Crystal; Space group; Functional; Mean atomic volume [Å³/atom]
Na₆Ca₄O₂₆S₆; P3, no. 143; r2SCAN; 13